When the (11-20) surface of FePtNi in P3m1 (5.3 Å film) is calculated with PBE, the computed band gap is 0.00 eV.
When Ga2ZnS4 in #121 is calculated with PBEsol, the lattice constant a is 5.158 angstrom, the cell parameter along the c axis is 10.66 angstrom, the mass per unit volume is 3.899 g cm⁻³, the average nearest-neighbor distance is 2.296 angstrom and the closest atom–atom distance is 2.292 angstrom. In the lab, it shows a = 5.297 Å (tetragonal, powder, XRD). In the lab, Ga2ZnS4 (I-4) shows a density of 3.7 g/cm³.
We ran rev-vdW-DF2 on a 2D sheet of BN in #42 (3-layer-thick film) and found that its hole conductivity effective mass (directional harmonic mean) is 0.694 m_e.
When Zn substituting for Ga in GaAlNAs in P3m1 (11.1% Zn) is calculated with PBEsol, the density of states within about 0.4 eV of the Fermi energy is 0.129 states/eV per atom.
We ran LDA on the (100) surface of Al2O3 in Pbcn (3.5 Å film) and found that its computed smallest direct gap is 2.982 eV. In the lab, bulk Al2O3 (α (sapphire), R-3c) shows a band gap of 8.8 eV.
We ran PBE+D3(BJ) on the Ga_Al defect in AlInN2 in #122 (1 out of 10) (remark: doubtful: it includes the strain energy of another functional's geometry) and found that its substitution energy is 1.88 eV.
When a vanadium-on-tungsten substitution in 2H-WSe2 in #194 (doped with 25% vanadium and biaxially strained by -0.5% in the (0001) plane) is calculated with LDA+U, the computed ε(lowest unoccupied) − ε(highest occupied) is 0.000 eV.
When the TiHfN2 (110) surface in #123 (d_slab = 6.6 Å) is calculated with r2SCAN, the surface energy σ is 1.58 J m-2.